Simulation summary

crystal & space group & case & theory & result \\
\hline
triclinic WNb2 & P-1, No. 2 & - & r2SCAN & V/N 17 Å^3/atom \\
rhombohedral MgHgZn2Te4 & R3m, No. 160 & - & r2SCAN & electron effective mass 0.09 mₑ \\
monoclinic NaGaAs & C2/m, No. 12 & under 6 GPa & HSE06 & longest Na–X distance (X = first-shell neighbor) 2.862 Å; volume strain ε_V -12.07 % \\
cubic LiHfIrGe & F-43m, No. 216 & applied [001]–[110] shear of +3% & PET-MAD-S 1.6 (machine-learned potential) & strain energy E_s 3.572 meV/atom; shearing stress 2.549 GPa \\